* CuAsCl4 (space group C2/m, monoclinic): PBE+D3(BJ) average As-site bond length (6 nearest neighbors) 2.524 angstrom